## trigonal SrPb₂N₂ (P-3m1)
LAK results
V/N: 22.3 A^3/atom

## MnAu3Mg (P21/m), on the lattice of MnAu3Al
HSE06 hybrid DFT results
theoretical band gap Eg: 0.00 eV